DFT results

monocation [Ti(H2PO4)(OH)(H2O)4]⁺ in water solution, octahedral, doublet, ligand bound by 1 phosphoryl O, protonated at phosphoryl O ×2; ligand, in any protonation state: phosphate; B3LYP-D4/C-PCM with no outer waters; highest harmonic wavenumber: 3823 cm-1
aqueous species Fe(C10H12N2O8)²⁻, distorted octahedral, quintet, ligand bound by 2 amine N and 4 carboxyl O; ligand, in any protonation state: ethylenediaminetetraacetate; B3LYP-D4/C-PCM with no outer waters; highest harmonic wavenumber: 3120 cm-1
monocation [Y(H3SiO4)2(H2O)6]⁺ in water solution, dodecahedral, singlet, ligand bound by 2 O, protonated at O ×6; ligand, in any protonation state: silicate; B3LYP-D4/C-PCM with no outer waters; highest harmonic wavenumber: 3841 cm-1
monocation [Y(C6H6O7)(H2O)5]⁺ in water solution, square antiprismatic, singlet, ligand bound by 1 alcohol OH and 2 carboxyl O, protonated at carboxyl O and coordinated alcohol O; ligand, in any protonation state: citrate; B3LYP-D4/C-PCM with no outer waters; highest harmonic wavenumber: 3836 cm-1
monocation [Cu(C3H4N2)2(OH)(H2O)2]⁺ in water solution, square pyramidal, doublet, ligand bound by 2 ring N, protonated at ring N ×2; ligand, in any protonation state: imidazole; B3LYP-D4/C-PCM with no outer waters; highest harmonic wavenumber: 3845 cm-1
monocation [RuBr2(H2O)4]⁺ in water solution, doublet state, octahedral geometry; B3LYP-D4/C-PCM with no outer waters; highest harmonic wavenumber: 3791 cm-1
aqueous species Fe(C2O4)2(H2O)2²⁻, octahedral, quintet, ligand bound by 4 carboxyl O; ligand, in any protonation state: oxalate; B3LYP-D4/C-PCM with no outer waters; highest harmonic wavenumber: 3836 cm-1
aqueous [Co(H3SiO4)2(H2O)4]⁺, octahedral, singlet, ligand bound by 2 O, protonated at O ×6; ligand, in any protonation state: silicate; B3LYP-D4/C-PCM with no outer waters; highest harmonic wavenumber: 3815 cm-1